V2AuGe (C2/c, #15) | DFT-r2SCAN | volume per atom: 16.0 Å3/atom